crystal & case & theory & remark & ¹⁷O quadrupolar coupling constant C_Q [MHz] & η (EFG) \\
\hline
InGaZnO$_4$ quenched into the amorphous state at 3 K ps⁻¹ & O atom (bonded to 1 In, 1 Ga and 1 Zn at 1.81 to 2.04 Å), defect-free quenched configuration #2 & DFT (r2SCAN) & such values missed their lab check; a learned potential made the glass & 5.86 & 0.20 \\